formula  case  theory  remark  transition level above valence band of In0.5Ga0.5As (-1/-2) [eV]
C on Ga's site with added H near the interface of Al2O3 on cation-terminated In0.5Ga0.5As(001)  2.9 Å inside In$_{0.5}$Ga$_{0.5}$As from interface 1, the cation-terminated top In$_{0.5}$Ga$_{0.5}$As (001) surface capped by Al$_2$O$_3$  TASK  one site in one model; a metastable level in HSE06; includes a wider rearrangement of the stack; the same calculation in HSE06 missed its lab check  0.70